- IrPt3Sn4Sr2 in P-4m2: r2SCAN real dielectric function ε1(633 nm) -8.9, Im(ε) at 633 nm 14
- α-eucryptite (AlLiO4Si) in R3: r2SCAN slope of Eg versus pressure 37.8 meV/GPa, calculated ∂Eg/∂(ln V) -3.73 eV, calculated slope of the minimum direct gap vs. ln(V/V0) -3.91 eV, modulus of hydrostatic compression 98.8 GPa